- C14H10N4O4 in P-1, -0.8% uniaxial strain along [100]: HSE06+D3(BJ) calculated minimum direct band gap 4.248 eV
- ScHg₂RbTe₄ in No. 23, +1.5% shear deformation between [010] and [100]: sX-LDA calculated minimum direct band gap 1.940 eV, directionally averaged hole effective mass (harmonic mean) 1.762 m_e